Task: estimate the HSE06 result for Bi2CuRb5 in R-3m.
Answer: formation energy -0.35 eV per atom